1. As3Ga2In3Sb2(100) slab (space group Imm2, no. 44), 8.6 Å film: DFT (r2SCAN) ionization energy 4.8 eV
2. Pd3Ta (space group P21/m, no. 11): WC density of states within about 0.4 eV of the Fermi level 0.444 states/eV per atom
3. CuHf6Te2 (space group P-62m, no. 189): vdW-DF3-opt1 density of states within about 0.2 eV of the Fermi level 0.463 states/eV per atom
4. Pt6Zn5Zr (space group C2/m, no. 12), neutral Zr_Pt (next to 4 Pt, 7 Zn and 1 Zr), 36-atom cell, from the pure elements: DFT (PBEsol) formation energy 0.9 eV